{"formula": "Au2GeSe2Te", "sg": "Imm2", "xc": "DFT (LDA)", "density of states within about 0.2 eV of the Fermi level [states/eV per atom]": 0.197}